Calculated properties

## amorphous InGaZnO4 (a-InGaZnO4), O atom (bonded to 1 In, 1 Ga and 1 Zn; 3.04 Å from the defect) at an O vacancy holding one H (charge -1; as H on metal; the missing O was bonded to 2 In, 1 Ga and 1 Zn; nearest metals In at 1.6 Å, In at 2.0 Å, Zn at 2.2 Å, Ga at 3.3 Å and Ga at 3.4 Å)
LAK on r2SCAN geometries results
remark: such values missed their lab check; a learned potential made the glass; metals trap two of the electrons, and in HSE06 such forms are almost never as stable as charge +1
nuclear quadrupole coupling constant C_Q of ¹⁷O: 3.82 MHz